compound  theory  remark  valence-band edge of β-(Al0.625Ga0.375)2O3 above that of β-(Al0.125Ga0.875)2O3 [eV]
interface of β-(Al0.625Ga0.375)2O3 with β-(Al0.125Ga0.875)2O3, (001) orientation, at the in-plane lattice constant of β-(Al0.625Ga0.375)2O3  a dielectric-dependent hybrid + spin-orbit coupling  this method failed a lab check: barrier for holes  -0.173